Computed values

- amorphous Si3N4, surface groups: 4.3 NH2/nm² + 4.3 NH/nm², Mo(C6H6)2 adsorbed on a full inhibitor layer of acetylacetone (enol) (bound by Hacac + NH2* → C5H7O2* + NH3; 3.4 per nm²), less one molecule per cell,, simulation cell cross-section 1.16 nm²: optB88-vdW//r2SCAN+rVV10 (remark: not checked against measurements; a structure isn't fully relaxed; one patch of a glass that a learned potential made; the slab has a lower form) E_ads of the molecule (negative = bound) -0.91 eV
- 4H-SiC(0001), with one H on each top Si atom, bis(ethylbenzene)molybdenum adsorbed, 0.98 nm² cell: r2SCAN+rVV10 (remark: not checked against measurements; a structure isn't fully relaxed; crowded by its periodic images; on the hexagonally stacked one of this polytype's two terraces) E_ads of the molecule (negative = bound) -0.73 eV
- a-SiO2 (4.1 OH/nm²), reaction O-H* + AlHMe2 → O-AlHMe* + CH4 (AlHMe2 = hydridodimethylaluminium) at a full inhibitor layer of (dimethylamino)trimethylsilane (bound by SiMe3(NMe2) + H* → SiC3H9* + C2H7N; 2.8 per nm²), less one molecule per cell,, simulation cell cross-section 1.45 nm²: HSE06-D3(BJ)//r2SCAN+rVV10 (remark: not checked against measurements; one patch of a glass that a learned potential made; the slab has a lower form) transition-state level, with the zero of energy at the separated reactants -0.26 eV, reaction barrier from the adsorbed state 0.72 eV, transition-state energy difference between the inhibited and uninhibited surfaces (inhibited − uninhibited, each at its best site) 0.69 eV, reaction energy to the adsorbed products, relative to the separated reactants -2.57 eV, E(separated products) − E(separated reactants) -2.36 eV
- bare Cu(111), reaction HfCp(OMe)3 → Hf(C5H5)(OMe)2* + OMe* (HfCp(OMe)3 = (cyclopentadienyl)trimethoxohafnium) at a full inhibitor layer of butanethiol (bound by BuSH → C4H9S* + ½ H2; 6.1 per nm²), less one molecule per cell,, 1.48 nm² cell: rev-vdW-DF2//r2SCAN+rVV10 (remark: not checked against measurements; the inhibitors move aside, over an unknown barrier) transition-state level, with the zero of energy at the separated reactants 2.42 eV, reaction barrier from the adsorbed state 3.09 eV, transition-state energy difference between the inhibited and uninhibited surfaces (inhibited − uninhibited, each at its best site) 2.58 eV
- amorphous MoO3 with 4.1 OH/nm² (model of the native oxide on Mo), dimethylbis(methylcyclopentadienyl)hafnium adsorbed, at a gas pressure of 10 Pa, in a 1.46 nm² simulation cell: transition-state theory on HSE06-D3(BJ)//r2SCAN+rVV10 (remark: not checked against measurements; one patch of a glass that a learned potential made) base-10 logarithm of the equilibrium fractional coverage of the intact adsorbate at 250 °C, without reactions -5.5
- bare tungsten(110), reaction Mo(NMe2)4 → C8H23MoN4* + H* (by C-H scission; Mo(NMe2)4 = tetrakis(dimethylamido)molybdenum) at a full inhibitor layer of butanethiol (bound by BuSH → C4H9S* + ½ H2; 6.1 per nm²), at a gas pressure of 10 Pa, in a 1.48 nm² simulation cell: transition-state theory on optB88-vdW//r2SCAN+rVV10 (remark: not checked against measurements; from a constrained structure, not a true saddle; with estimated vibrations) Arrhenius parameter E_a for the rate constant from the adsorbed state at 250 °C 7.49 eV, log k (base 10, k in s⁻¹) for the surface reaction from the adsorbed state at 250 °C -63.5, log10 of the probability of reaction per gas-surface collision at 250 °C -77.3
- bare molybdenum(110), reaction MoO2Cl2 → MoO2Cl* + Cl* at a full inhibitor layer of (dimethylamino)dimethyl(3,3,3-trifluoropropyl)silane (bound by SiMe2(C2H4CF3)(NMe2) → SiC7H15NF3* + ½ H2; 2.0 per nm²), less one molecule per cell,, at a gas pressure of 10 Pa, in a 1.54 nm² simulation cell: transition-state theory on rev-vdW-DF2//r2SCAN+rVV10 (remark: not checked against measurements; with estimated vibrations) log10 of the site-normalised forward rate (s⁻¹) at 400 °C, reverse step neglected 4.2
- bare platinum(111), reaction Hf(NMe2)4 → Hf(NMe2)3* + NMe2* (Hf(NMe2)4 = tetrakis(dimethylamido)hafnium) at a full inhibitor layer of pyridine (bound by pyridine → C5H4N* + ½ H2; 4.2 per nm²), less one molecule per cell,, simulation cell cross-section 1.67 nm²: rev-vdW-DF2//r2SCAN+rVV10 (remark: not checked against measurements; from a constrained structure, not a true saddle) transition-state level, with the zero of energy at the separated reactants 1.76 eV, reaction barrier from the adsorbed state 2.43 eV, transition-state energy difference between the inhibited and uninhibited surfaces (inhibited − uninhibited, each at its best site) 4.32 eV